* wurtzite GaN (space group P63mc), Ge on N's site, charge 0, spin 1/2, about C1 symmetry, nucleus: Ge with 4 Ga at 2.24 to 2.33 Å, part of the defect and with the most spin: PBEsol on HSE06 geometries (remark: the isotropic part lacks core polarization) isotropic hyperfine coupling A_iso of the ⁷³Ge nucleus 0.49 MHz, b(⁷³Ge) (hyperfine tensor with A∥ = a + 2b) -24.4 MHz